α-SnO in P4/nmm, In on Sn's site next to N on O's site, charge 0, Cs symmetry
functional: RPBE at r2SCAN's lattice
mean N–Sn distance (defect N to 3 Sn neighbours): 2.169 Å